{"compound": "L12 NbRu₃(111) slab", "system": "t_film = 11.2 Å", "method": "PBE", "workfunction [eV]": 4.64}
{"compound": "FeCoB2", "space_group": "Pmn21", "system": "(100) surface, 6.0 Å film", "method": "PBEsol", "avg. NN distance rNN [angstrom]": 1.915, "distance between the top and bottom atomic planes of the slab [angstrom]": 4.406, "minimum distance between any two atoms [angstrom]": 1.774}